Relaxed structures from a DFT study of interstitial H in amorphous In-Sn-Zn oxide (In:Sn:Zn = 1:1:1)

They can include metastable forms and reference structures, such as a clean host or a free molecule. Learned potentials proposed many of the starting structures, and made any amorphous part.

A periodic cell (HIn20O90Sn20Zn20, charge +1), relaxed in HSE06:
151
Lattice="12.3574 0 0 0 12.3574 0 0 0 12.3574" pbc="T T T"
O 0.094 7.459 0.099
In 10.323 7.695 0.11
O 11.658 1.067 0.241
O 11.816 3.986 0.309
Zn 6.422 9.515 0.301
O 10.705 9.765 0.463
O 1.754 9.998 0.74
In 0.778 5.582 0.755
O 8.238 8.868 0.803
O 4.154 0.229 1.08
O 7.165 2.035 1.215
Sn 9.182 10.867 1.17
Zn 5.97 0.591 1.284
O 6.718 6.532 1.341
O 2.47 7.008 1.329
Sn 4.608 6.796 1.379
O 4.861 8.91 1.448
O 7.078 11.198 1.357
Zn 12.28 9.912 1.5
O 1.203 2.024 1.645
O 4.571 4.652 1.65
In 3.593 10.662 1.55
Zn 6.589 4.297 1.654
O 9.73 0.335 2.027
Zn 2.844 1.198 2.237
O 9.85 7.112 2.182
Sn 11.74 1.118 2.276
O 10.503 2.787 2.373
Sn 7.931 7.643 2.447
Sn 8.637 1.952 2.574
In 10.305 4.886 2.602
O 12.331 5.719 2.634
O 12.15 11.536 2.584
O 8.229 4.03 2.676
O 0.118 8.68 3.122
O 2.557 11.747 3.079
O 9.048 10.34 3.164
Zn 3.777 4.178 3.319
O 4.705 6.86 3.376
O 5.028 10.855 3.397
Sn 7.048 10.905 3.396
O 7.161 0.568 3.525
In 1.561 7.078 3.488
O 6.866 8.898 3.529
Zn 11.008 7.553 3.732
O 3.281 2.293 3.926
In 4.786 8.82 3.896
In 1.063 10.55 3.941
O 7.841 6.377 3.995
O 2.635 8.953 4.067
O 12.126 1.56 4.205
O 5.703 4.049 4.342
O 2.578 5.347 4.26
O 8.883 2.25 4.608
Zn 7.741 3.916 4.634
O 10.379 5.779 4.63
Zn 5.922 5.98 4.61
Zn 3.814 11.902 4.552
In 9.83 10.409 5.108
In 1.458 2.019 5.257
O 9.97 8.326 5.372
O 11.932 10.344 5.433
O 7.452 10.884 5.436
Zn 10.647 1.671 5.462
O 0.723 6.872 5.542
In 7.711 0.74 5.573
In 4.716 2.713 5.621
Zn 11.847 5.257 5.743
O 2.047 11.735 5.735
Sn 8.713 6.664 5.805
O 9.661 12.31 5.903
Zn 2.816 8.894 6.021
O 4.836 9.336 6.013
O 4.964 12.238 6.044
O 0.94 3.926 6.107
O 6.619 6.971 6.131
O 8.249 4.766 6.272
Sn 2.389 5.469 6.268
O 3.605 7.091 6.325
Zn 12.058 8.413 6.345
O 6.516 2.117 6.522
O 3.024 1.892 6.6
O 0.042 1.107 6.843
Sn 6.064 10.715 6.929
O 4.033 4.308 6.955
Sn 0.482 11.413 6.994
O 1.393 9.43 7.135
Sn 5.236 7.696 7.347
O 10.076 2.327 7.383
In 3.373 0.069 7.535
O 11.142 4.919 7.548
Zn 10.088 0.211 7.806
O 9.164 7.055 7.776
In 12.011 2.957 7.999
In 8.726 3.808 7.991
O 6.601 9.072 8.031
O 11.192 10.926 7.958
O 7.246 12.005 7.995
O 1.739 6.039 8.109
Zn 3.157 2.975 8.335
O 11.852 7.985 8.309
O 4.695 11.067 8.393
In 6.204 1.45 8.521
Zn 5.345 4.588 8.57
O 1.657 11.86 8.584
In 1.624 8.101 8.729
O 3.811 8.512 8.762
Sn 10.783 6.359 8.907
O 5.532 6.453 8.872
O 4.192 1.446 8.982
O 1.392 3.271 8.998
O 6.878 3.389 9.016
In 8.196 8.265 9.175
O 9.28 0.599 9.461
O 9.011 10.092 9.496
O 9.428 4.908 9.629
In 11.119 9.745 9.702
O 3.701 4.489 9.796
Sn 1.677 5.016 9.881
Sn 4.479 10.01 10.034
H 6.522 6.82 10.064
Sn 7.846 11.572 10.052
O 12.009 5.376 10.246
Zn 4.14 7 10.207
O 10.179 7.84 10.328
O 11.572 2.506 10.353
O 1.013 9.514 10.369
O 6.647 0.727 10.47
O 2.077 6.915 10.526
Sn 1.35 11.603 10.535
O 7.188 7.27 10.641
O 11.719 11.654 10.588
O 6.323 10.247 10.814
O 3.337 11.416 10.864
Zn 3.885 0.967 11.024
Sn 10.39 0.886 11.081
O 1.837 1.099 11.185
Sn 10.455 4.164 11.199
In 7.12 2.501 11.446
O 3.77 8.767 11.407
O 9.236 2.57 11.558
O 4.944 2.292 11.8
In 4.344 4.199 11.849
O 8.991 11.862 11.781
O 1.934 4.201 11.854
Zn 7.697 5.946 11.932
O 4.566 6.24 11.871
O 6.638 4.384 12.009
Sn 1.872 8.336 12.006
Sn 0.704 2.462 12.063
O 9.613 5.639 12.351

A periodic cell (HIn20O90Sn20Zn20, charge +1), relaxed in r2SCAN:
151
Lattice="12.3574 0 0 0 12.3574 0 0 0 12.3574" pbc="T T T"
O 9.537 5.62 0.007
In 10.285 7.716 0.126
Zn 6.46 9.184 0.119
O 11.64 1.05 0.215
O 0.086 7.565 0.174
O 11.748 4.055 0.327
O 10.694 9.8 0.385
In 0.846 5.652 0.639
O 1.784 9.952 0.81
O 8.273 8.835 0.874
O 4.15 0.148 1.022
Zn 5.979 0.542 1.129
O 7.114 2.049 1.227
Sn 9.16 10.851 1.174
O 2.473 7.04 1.398
O 7.07 11.181 1.37
O 6.687 6.468 1.478
Sn 4.583 6.723 1.47
O 4.933 8.8 1.531
Zn 12.256 9.773 1.468
O 1.189 2.014 1.635
In 3.669 10.566 1.58
Zn 6.569 4.212 1.71
O 4.516 4.592 1.656
O 9.697 0.306 2.039
Zn 2.793 1.087 2.136
In 10.473 4.807 2.215
O 9.866 7.069 2.178
Sn 11.716 1.043 2.261
O 10.525 2.705 2.34
O 0.112 5.665 2.541
Sn 7.952 7.618 2.521
O 12.134 11.457 2.496
Sn 8.612 1.955 2.6
O 8.299 4.042 2.603
O 2.565 11.697 3.068
Zn 3.77 3.835 3.227
O 12.317 8.659 3.169
O 9.057 10.293 3.186
In 1.434 7.138 3.405
O 5.031 10.833 3.433
Sn 7.055 10.913 3.404
O 4.716 6.764 3.507
O 7.211 0.594 3.587
O 6.899 8.871 3.638
Zn 10.911 7.379 3.805
O 3.244 2.085 3.903
In 1.025 10.548 3.903
In 4.819 8.771 3.961
O 2.609 8.924 4.021
H 3.589 5.997 4.056
O 7.924 6.359 4.111
O 12.154 1.41 4.195
O 5.525 3.935 4.223
O 2.76 5.408 4.201
O 10.459 5.398 4.351
Zn 3.84 12.021 4.494
O 9.001 2.314 4.634
Zn 8.751 4.298 4.551
Zn 6.052 5.712 4.603
In 9.805 10.37 5.14
In 1.47 1.927 5.263
O 9.916 8.221 5.414
O 11.914 10.3 5.434
Zn 10.704 1.633 5.465
O 0.677 6.815 5.475
O 7.467 10.891 5.454
In 7.752 0.833 5.609
Zn 11.819 5.139 5.636
In 4.79 2.709 5.693
O 1.99 11.822 5.733
O 9.67 12.31 5.9
O 1.016 3.943 5.956
Sn 8.419 6.898 6.034
O 6.4 7.018 6.037
Zn 2.744 8.96 5.975
O 4.744 9.399 6.03
O 4.973 12.342 6.018
O 8.244 4.912 6.32
Sn 2.36 5.467 6.299
O 3.496 7.142 6.312
Zn 12.093 8.366 6.357
O 3.045 1.959 6.626
O 6.616 2.211 6.657
O 12.337 1.155 6.858
Sn 6.051 10.75 6.914
O 4.057 4.375 6.966
Sn 0.414 11.42 6.995
O 1.367 9.442 7.153
O 9.991 2.345 7.397
Sn 5.114 7.737 7.381
In 3.323 0.093 7.515
O 11.165 4.975 7.485
Zn 10.01 0.212 7.809
O 9.003 7.181 7.934
O 11.099 10.915 7.931
In 8.551 3.754 7.976
O 6.569 9.074 7.989
O 7.226 12.028 8.005
In 11.908 2.979 8.068
O 1.692 6.08 8.106
O 11.809 8.011 8.322
Zn 3.15 2.989 8.369
O 4.661 11.109 8.362
In 6.141 1.438 8.585
Zn 5.306 4.665 8.619
O 1.597 11.892 8.57
O 5.744 6.506 8.825
In 1.64 8.12 8.783
O 3.807 8.512 8.818
O 1.356 3.331 8.938
Sn 10.713 6.378 8.881
O 4.125 1.43 9.027
O 6.788 3.401 9.14
In 7.924 8.202 9.432
O 9.22 0.628 9.457
O 8.909 10.028 9.535
O 9.359 4.905 9.571
In 11.01 9.717 9.691
O 3.691 4.45 9.779
Sn 1.684 5.063 9.864
Sn 4.438 10.07 10.022
Sn 7.807 11.573 10.067
O 11.951 5.378 10.233
O 11.537 2.527 10.346
O 10.085 7.793 10.364
O 1.029 9.542 10.391
O 6.606 0.733 10.53
Zn 4.956 7.176 10.479
Sn 1.282 11.626 10.526
O 11.644 11.659 10.53
O 1.954 6.932 10.572
O 6.283 10.303 10.798
O 3.272 11.435 10.854
Sn 10.339 0.886 11.084
Zn 3.841 0.955 11.07
O 6.875 7.611 11.107
O 1.796 1.129 11.164
Sn 10.4 4.192 11.152
In 7.085 2.563 11.434
O 3.89 8.802 11.463
O 9.203 2.592 11.57
O 4.909 2.272 11.849
O 1.899 4.183 11.821
In 4.293 4.18 11.843
O 8.95 11.878 11.79
O 4.31 6.228 11.941
O 6.56 4.443 12.031
Zn 7.588 6.032 11.986
Sn 1.939 8.354 11.994
Sn 0.656 2.481 12.07

A periodic cell (HIn20O90Sn20Zn20, charge +1), relaxed in HSE06:
151
Lattice="12.3574 0 0 0 12.3574 0 0 0 12.3574" pbc="T T T"
In 10.294 7.72 0.133
Zn 6.471 9.176 0.108
O 11.625 1.063 0.215
O 0.091 7.564 0.162
O 11.747 4.055 0.323
O 10.678 9.793 0.436
In 0.843 5.658 0.618
O 1.795 9.933 0.822
O 8.268 8.83 0.892
O 4.159 0.141 1.056
Zn 5.988 0.525 1.184
O 7.129 2.034 1.23
Sn 9.153 10.856 1.188
O 2.475 7.035 1.382
O 7.086 11.173 1.39
O 6.685 6.47 1.47
Sn 4.579 6.731 1.461
O 4.922 8.799 1.517
Zn 12.265 9.802 1.478
O 1.179 1.99 1.616
O 4.521 4.609 1.646
In 3.665 10.564 1.584
Zn 6.583 4.234 1.696
O 9.704 0.31 2.037
Zn 2.79 1.08 2.166
In 10.501 4.799 2.23
O 9.856 7.059 2.175
Sn 11.719 1.049 2.258
O 10.523 2.704 2.332
O 0.123 5.674 2.517
Sn 7.947 7.602 2.515
O 12.152 11.477 2.52
Sn 8.621 1.953 2.596
O 8.305 4.029 2.604
O 2.568 11.674 3.078
Zn 3.76 3.88 3.227
O 12.323 8.663 3.179
O 9.055 10.32 3.202
In 1.429 7.145 3.395
O 5.042 10.811 3.427
Sn 7.059 10.897 3.414
O 4.718 6.777 3.491
O 7.217 0.577 3.57
O 6.903 8.863 3.622
Zn 10.896 7.388 3.801
O 3.208 2.135 3.896
In 1.022 10.543 3.92
In 4.824 8.769 3.956
O 2.609 8.917 4.033
H 3.581 6.029 4.064
O 7.924 6.365 4.117
O 12.155 1.443 4.186
O 5.494 3.956 4.247
O 2.756 5.452 4.208
O 10.477 5.388 4.339
Zn 8.766 4.295 4.547
Zn 3.827 11.947 4.515
O 9 2.297 4.623
Zn 6.047 5.729 4.601
In 9.805 10.368 5.141
In 1.458 1.962 5.254
O 9.882 8.224 5.409
O 11.905 10.295 5.447
Zn 10.701 1.609 5.463
O 0.679 6.825 5.476
O 7.445 10.897 5.459
In 7.743 0.826 5.58
In 4.752 2.716 5.682
Zn 11.821 5.16 5.657
O 1.971 11.787 5.73
O 1.03 3.966 5.942
O 9.648 12.299 5.908
Sn 8.418 6.897 6.039
Zn 2.755 8.937 5.984
O 4.762 9.375 6.028
O 4.941 12.281 6.03
O 6.415 7.009 6.059
O 8.281 4.918 6.321
Sn 2.357 5.48 6.305
O 3.513 7.127 6.329
Zn 12.118 8.371 6.378
O 3.029 1.926 6.605
O 6.552 2.145 6.609
O 12.32 1.151 6.855
Sn 6.044 10.742 6.926
O 4.016 4.354 6.967
Sn 0.42 11.419 6.993
O 1.379 9.435 7.167
O 9.988 2.362 7.417
Sn 5.122 7.739 7.386
In 3.329 0.083 7.513
O 11.172 4.981 7.507
Zn 10.023 0.215 7.808
O 9.012 7.176 7.938
O 11.123 10.922 7.943
In 8.581 3.793 7.99
O 6.575 9.069 7.985
O 7.203 12.012 8.032
In 11.892 2.976 8.086
O 1.703 6.09 8.113
O 11.817 8.01 8.336
Zn 3.125 2.975 8.354
O 4.641 11.081 8.36
In 6.155 1.446 8.571
Zn 5.289 4.659 8.608
O 1.596 11.903 8.558
O 5.721 6.495 8.812
In 1.653 8.122 8.798
O 3.822 8.511 8.83
O 1.339 3.349 8.922
Sn 10.726 6.386 8.898
O 4.139 1.432 8.997
O 6.799 3.406 9.075
In 7.941 8.216 9.418
O 9.242 0.597 9.466
O 8.908 10.034 9.546
O 9.381 4.916 9.581
In 11.007 9.725 9.684
O 3.677 4.439 9.786
Sn 1.685 5.064 9.861
Sn 4.432 10.078 10.031
Sn 7.806 11.577 10.069
O 11.955 5.375 10.234
O 11.534 2.527 10.355
O 10.107 7.813 10.37
O 1.052 9.55 10.393
O 6.633 0.757 10.508
Zn 4.952 7.187 10.466
Sn 1.283 11.63 10.504
O 1.951 6.928 10.58
O 11.654 11.643 10.552
O 6.274 10.321 10.797
O 3.264 11.448 10.841
Zn 3.827 0.979 11.04
Sn 10.335 0.881 11.089
O 6.891 7.616 11.075
O 1.774 1.129 11.152
Sn 10.404 4.193 11.159
In 7.085 2.545 11.46
O 9.203 2.593 11.541
O 3.875 8.81 11.455
O 4.902 2.283 11.834
O 1.878 4.181 11.813
In 4.305 4.19 11.839
O 8.952 11.871 11.795
O 4.34 6.229 11.938
O 6.576 4.431 12.019
Zn 7.591 6.034 11.965
Sn 1.939 8.355 11.993
Sn 0.647 2.478 12.067
O 9.547 5.632 12.347

A periodic cell (HIn20O90Sn20Zn20, charge +1), relaxed in r2SCAN:
151
Lattice="12.3574 0 0 0 12.3574 0 0 0 12.3574" pbc="T T T"
O 0.063 7.527 0.089
In 10.269 7.72 0.121
Zn 6.537 9.184 0.089
O 11.629 1.097 0.235
O 11.759 4.07 0.296
O 10.727 9.806 0.376
In 0.793 5.658 0.722
O 1.853 9.992 0.708
O 8.33 8.817 0.902
O 4.199 0.187 0.991
Zn 6.033 0.572 1.136
O 7.167 2.085 1.216
Sn 9.216 10.869 1.189
O 2.471 7.031 1.262
O 7.14 11.21 1.35
Sn 4.614 6.795 1.405
O 4.982 8.858 1.386
Zn 12.338 9.825 1.377
O 6.717 6.505 1.599
In 3.728 10.592 1.55
O 1.202 2.061 1.659
Zn 6.564 4.288 1.694
O 4.53 4.595 1.692
O 9.703 0.32 2.115
Zn 2.792 1.077 2.093
O 9.914 7.03 2.183
Sn 11.707 1.087 2.281
O 10.469 2.759 2.33
In 10.328 4.834 2.367
O 12.186 11.513 2.4
Sn 8.591 1.977 2.644
Sn 8.034 7.663 2.622
O 8.207 4.114 2.719
O 0.144 5.729 2.664
O 0.245 8.66 3.013
O 2.592 11.718 3.012
Zn 3.741 3.732 3.187
O 9.081 10.241 3.199
O 4.242 6.934 3.345
In 1.832 7.076 3.443
O 5.037 10.867 3.418
Sn 7.065 10.933 3.381
O 6.829 8.931 3.52
O 7.163 0.608 3.564
Zn 11.276 7.389 3.597
In 1.085 10.533 3.796
O 3.32 1.981 3.941
In 4.839 8.794 4.007
O 2.674 9.028 4.054
O 12.1 1.56 4.213
O 5.689 3.902 4.332
O 2.889 5.037 4.419
O 10.498 5.54 4.411
O 8.068 6.776 4.43
Zn 3.86 12.061 4.482
Zn 7.704 4.117 4.644
O 8.86 2.342 4.667
Zn 4.855 5.637 4.735
In 9.964 10.363 5.104
H 6.873 6.997 5.181
In 1.477 1.837 5.296
O 12.001 10.68 5.253
Zn 11.992 5.004 5.417
O 0.881 6.692 5.39
O 10.447 8.25 5.382
O 7.465 10.897 5.425
Zn 10.631 1.73 5.492
In 7.719 0.775 5.612
O 5.918 7.012 5.584
In 4.807 2.602 5.712
O 2.143 11.845 5.779
Sn 9.374 6.479 5.943
O 9.671 12.327 5.902
O 5.05 0.098 6.012
Zn 2.751 8.989 5.985
O 4.715 9.483 6.044
O 0.892 3.8 6.186
O 8.143 4.909 6.334
Sn 2.345 5.383 6.344
O 3.434 7.133 6.369
Zn 12.138 8.055 6.442
O 3.035 2 6.679
O 6.701 2.244 6.699
O 0.052 1.032 6.88
Sn 6.078 10.776 6.9
O 4.153 4.372 6.97
O 10.993 5.745 7.018
Sn 0.477 11.346 6.963
O 1.265 9.35 7.053
O 10.194 2.591 7.306
Sn 5.12 7.755 7.299
In 3.347 0.113 7.538
O 9.037 7.257 7.846
Zn 9.955 12.299 7.797
In 8.524 3.693 7.929
O 6.581 9.059 7.892
O 11.141 10.775 7.858
O 7.291 12.035 7.986
In 12.091 2.722 8.113
O 1.647 6.029 8.11
Zn 3.243 3.015 8.423
O 4.75 11.185 8.378
O 11.897 8.031 8.467
In 6.168 1.422 8.605
Zn 5.364 4.683 8.612
O 1.653 11.778 8.578
O 5.77 6.544 8.744
O 3.807 8.599 8.704
In 1.695 8.113 8.767
Sn 10.682 6.463 8.89
O 1.44 3.281 9.027
O 4.16 1.429 9.059
O 6.813 3.398 9.175
In 7.936 8.216 9.328
O 9.292 0.64 9.391
O 9.448 4.863 9.447
O 8.944 10.055 9.484
In 11.056 9.703 9.697
O 3.731 4.491 9.786
Sn 1.698 5.06 9.889
Sn 4.475 10.075 9.99
O 11.948 5.323 10.094
Sn 7.854 11.581 10.075
O 11.599 2.494 10.335
Zn 5 7.191 10.431
O 10.037 7.812 10.371
O 1.058 9.535 10.39
O 6.677 0.748 10.541
O 2.004 6.924 10.536
O 11.688 11.671 10.494
Sn 1.334 11.594 10.551
O 6.328 10.305 10.763
O 3.331 11.431 10.861
Zn 3.878 0.942 11.13
Sn 10.388 0.892 11.05
Sn 10.424 4.208 11.109
O 6.919 7.632 11.054
O 1.823 1.1 11.219
O 3.901 8.739 11.343
In 7.12 2.609 11.424
O 9.236 2.602 11.489
O 4.959 2.297 11.827
O 9.016 11.89 11.78
O 1.916 4.206 11.851
In 4.296 4.185 11.861
O 4.427 6.218 11.911
O 6.593 4.481 12.05
Zn 7.595 6.086 11.995
Sn 1.949 8.328 11.964
Sn 0.678 2.493 12.077
O 9.524 5.625 12.31

A periodic cell (HIn20O90Sn20Zn20, charge +1), relaxed in HSE06:
151
Lattice="12.3574 0 0 0 12.3574 0 0 0 12.3574" pbc="T T T"
O 0.072 7.537 0.097
In 10.273 7.715 0.134
Zn 6.55 9.175 0.093
O 11.612 1.108 0.232
O 11.766 4.055 0.268
O 10.713 9.797 0.413
In 0.777 5.661 0.707
O 1.896 9.949 0.751
O 8.338 8.804 0.919
O 4.21 0.179 1.065
Zn 6.038 0.571 1.231
O 7.197 2.071 1.203
Sn 9.213 10.864 1.206
O 2.475 7.005 1.274
O 4.972 8.856 1.327
Sn 4.631 6.804 1.391
Zn 12.354 9.822 1.363
O 7.154 11.191 1.363
O 6.735 6.499 1.569
In 3.739 10.59 1.603
O 1.189 2.028 1.652
Zn 6.593 4.313 1.67
O 4.556 4.615 1.666
O 9.717 0.313 2.117
Zn 2.802 1.078 2.155
O 9.899 6.996 2.186
Sn 11.712 1.078 2.275
O 10.47 2.754 2.312
In 10.354 4.817 2.439
O 12.212 11.515 2.389
Sn 8.607 1.97 2.631
O 0.107 5.71 2.635
Sn 8.028 7.634 2.616
O 8.214 4.097 2.735
O 0.247 8.651 3.017
O 2.596 11.722 3.088
Zn 3.721 3.832 3.17
O 9.077 10.258 3.207
O 4.327 6.941 3.321
O 5.037 10.81 3.428
Sn 7.059 10.901 3.381
O 7.152 0.581 3.518
In 1.843 7.083 3.454
O 6.821 8.912 3.478
Zn 11.275 7.38 3.599
In 1.086 10.499 3.781
O 3.25 2.109 3.914
In 4.855 8.759 4.063
O 2.689 9.006 4.063
O 12.091 1.573 4.201
O 5.671 3.913 4.356
O 2.878 5.152 4.385
O 10.487 5.559 4.442
O 8.064 6.82 4.454
O 8.862 2.292 4.647
Zn 3.848 11.902 4.577
Zn 7.697 4.071 4.665
Zn 4.875 5.656 4.745
In 10.021 10.367 5.054
In 1.45 2.02 5.232
H 6.863 7.029 5.211
O 12.027 10.757 5.233
O 0.865 6.707 5.377
O 10.444 8.278 5.391
O 7.425 10.901 5.414
Zn 10.64 1.653 5.538
Zn 11.976 5.045 5.469
In 7.7 0.754 5.561
O 5.917 7.04 5.614
In 4.767 2.579 5.675
O 2.284 11.497 5.912
O 9.638 12.277 5.921
O 5.056 0.076 6.024
Sn 9.361 6.515 5.953
Zn 2.74 9.179 6.019
O 0.948 3.879 6.137
O 4.738 9.507 6.057
O 8.188 4.903 6.326
Sn 2.345 5.459 6.324
O 3.421 7.195 6.354
Zn 12.111 7.995 6.501
O 3.007 1.917 6.608
O 6.66 2.204 6.631
O 0.144 1.022 6.819
O 4.089 4.347 6.939
Sn 6.09 10.787 6.919
O 11.009 5.877 7.022
Sn 0.491 11.322 6.973
O 1.196 9.298 7.087
O 10.246 2.655 7.279
Sn 5.078 7.792 7.312
In 3.349 0.089 7.555
Zn 9.733 12.02 7.831
In 8.566 3.711 7.929
O 9.015 7.254 7.871
O 6.561 9.066 7.91
O 11.171 10.749 7.873
O 7.335 12.031 7.98
O 1.673 6.052 8.114
In 12.078 2.574 8.18
Zn 3.194 3.013 8.346
O 4.804 11.233 8.416
In 6.182 1.433 8.557
Zn 5.327 4.676 8.586
O 11.893 8.028 8.556
O 1.632 11.809 8.596
O 5.673 6.545 8.724
O 3.77 8.698 8.665
In 1.696 8.118 8.792
Sn 10.666 6.482 8.927
O 4.172 1.466 9
O 1.409 3.302 8.975
O 6.824 3.401 9.1
In 7.951 8.275 9.323
O 9.306 0.611 9.402
O 9.473 4.862 9.439
O 8.952 10.12 9.432
In 11.072 9.705 9.718
O 3.704 4.468 9.779
Sn 1.688 5.055 9.873
Sn 4.479 10.097 9.996
O 11.941 5.327 10.099
Sn 7.84 11.6 10.116
O 11.602 2.462 10.333
Zn 5.014 7.196 10.435
O 10.013 7.858 10.389
O 1.091 9.547 10.429
O 6.673 0.778 10.494
O 1.989 6.913 10.55
O 11.697 11.647 10.531
Sn 1.34 11.596 10.553
O 6.336 10.317 10.768
O 3.337 11.453 10.853
O 6.935 7.641 11.015
Sn 10.387 0.879 11.051
Zn 3.871 0.981 11.071
Sn 10.429 4.204 11.105
O 1.806 1.103 11.21
O 3.897 8.726 11.29
In 7.115 2.594 11.429
O 9.237 2.602 11.443
O 4.948 2.307 11.821
O 1.898 4.201 11.839
In 4.297 4.193 11.845
O 9.014 11.884 11.795
Zn 7.609 6.082 11.947
O 4.441 6.216 11.909
O 6.609 4.471 12.02
Sn 1.974 8.316 11.975
Sn 0.677 2.485 12.089
O 9.536 5.648 12.248

A periodic cell (HIn20O90Sn20Zn20, charge -1), relaxed in r2SCAN:
151
Lattice="12.3574 0 0 0 12.3574 0 0 0 12.3574" pbc="T T T"
O 9.555 5.663 0.007
Zn 6.553 9.155 0.092
O 11.636 1.061 0.157
O 0.034 7.34 0.172
In 10.335 7.745 0.18
O 11.806 3.938 0.269
O 10.767 9.868 0.373
Zn 0.05 10.759 0.728
In 0.769 5.496 0.836
O 8.371 8.822 0.869
O 4.15 0.125 0.989
Zn 5.98 0.511 1.092
O 7.111 2.028 1.147
O 1.683 9.671 1.235
Sn 9.202 10.883 1.165
O 7.109 11.156 1.328
O 6.711 6.472 1.381
O 2.448 6.869 1.433
In 3.668 10.498 1.38
Sn 4.588 6.735 1.451
O 5.029 8.778 1.49
O 1.229 1.985 1.565
Zn 6.576 4.275 1.601
O 4.56 4.601 1.653
O 9.714 0.373 1.978
Zn 2.821 1.043 2.189
Sn 11.715 1.197 2.229
O 9.86 7.041 2.248
O 10.446 2.807 2.316
O 12.1 11.591 2.434
Sn 7.932 7.581 2.499
Sn 8.569 1.94 2.55
In 10.267 4.875 2.649
O 8.168 4.002 2.664
O 12.351 5.473 2.728
O 2.541 11.605 3.003
O 9.087 10.384 3.184
Zn 3.777 4.051 3.323
O 0.073 8.377 3.255
O 4.687 6.79 3.449
O 5.035 10.82 3.379
Sn 7.059 10.898 3.369
O 7.167 0.583 3.514
In 1.556 6.915 3.54
In 0.987 10.236 3.492
O 6.931 8.871 3.603
O 3.274 2.161 3.9
Zn 10.922 7.494 3.871
In 4.825 8.781 3.894
O 7.83 6.271 4.017
O 2.656 8.835 4.049
O 12.105 1.615 4.165
O 5.677 3.967 4.335
O 2.615 5.212 4.332
Zn 3.741 11.821 4.516
O 8.892 2.278 4.6
Zn 7.729 3.913 4.645
Zn 5.887 5.882 4.648
O 10.335 5.73 4.712
In 9.878 10.393 5.153
In 1.458 1.904 5.27
O 12.041 10.262 5.296
Zn 10.649 1.71 5.447
O 9.884 8.311 5.41
O 7.433 10.903 5.429
In 7.727 0.735 5.568
In 4.712 2.616 5.632
O 0.761 6.758 5.631
Zn 11.824 5.191 5.774
O 2.088 11.896 5.76
Sn 8.627 6.676 5.869
O 9.686 12.327 5.867
O 6.562 7.049 6.032
Zn 2.789 8.86 5.967
O 4.789 9.33 6.003
O 4.933 12.287 5.999
O 0.892 3.864 6.169
O 8.119 4.773 6.319
Sn 2.388 5.42 6.339
Zn 12.178 8.378 6.338
O 3.579 7.086 6.422
O 6.565 2.146 6.528
O 2.994 1.968 6.66
O 12.328 1.076 6.823
Sn 6.014 10.72 6.9
Sn 0.48 11.372 6.886
O 4.099 4.317 6.967
O 1.464 9.414 7.178
O 10.077 2.337 7.356
Sn 5.244 7.697 7.37
In 3.332 0.086 7.549
O 11.041 4.922 7.571
Zn 10.146 0.225 7.782
O 9.08 7.08 7.842
O 11.114 10.836 7.765
In 12.031 2.971 8.011
In 8.761 3.834 8.004
O 6.602 9.086 8.003
O 7.183 11.985 7.99
O 1.727 6.082 8.157
O 11.854 8.009 8.305
O 4.572 10.952 8.321
Zn 3.181 3.015 8.392
In 6.24 1.458 8.512
Zn 5.401 4.596 8.536
O 1.566 11.853 8.536
O 5.948 6.408 8.738
In 1.681 8.134 8.847
O 4.226 1.467 8.95
Sn 10.748 6.406 8.925
O 1.411 3.37 9.012
O 6.911 3.375 9.077
O 3.989 8.335 9.059
In 8.007 8.15 9.321
O 9.186 0.629 9.37
O 8.922 10.023 9.488
In 11.043 9.745 9.614
O 9.336 4.986 9.666
O 3.765 4.53 9.771
Sn 1.72 5.109 9.931
Sn 7.808 11.556 10.034
Sn 4.416 10.057 10.1
O 11.978 5.385 10.239
O 11.502 2.542 10.257
O 11.587 11.746 10.341
Zn 5.083 7.029 10.352
O 10.116 7.832 10.363
O 0.935 9.538 10.439
O 6.612 0.729 10.49
Sn 1.27 11.695 10.51
O 1.995 6.987 10.615
O 3.31 11.573 10.681
O 6.268 10.316 10.834
O 1.849 1.298 10.91
Sn 10.323 0.925 10.995
Zn 3.884 1.033 10.966
O 6.929 7.633 11.027
Sn 10.423 4.216 11.19
In 7.079 2.577 11.37
O 9.196 2.609 11.534
O 3.604 9.177 11.743
O 8.969 11.884 11.748
O 4.918 2.323 11.811
In 4.288 4.237 11.836
O 1.959 4.223 11.864
O 6.572 4.479 11.944
Zn 7.662 6.046 11.895
O 4.349 6.33 11.897
Sn 0.708 2.467 11.974
Sn 1.793 8.284 12.142
H 1.188 11.649 12.308
